DFT results

orthorhombic Ca8Bi3SbO2 in Amm2 by r2SCAN meta-GGA -> electron band mass 0.24 m0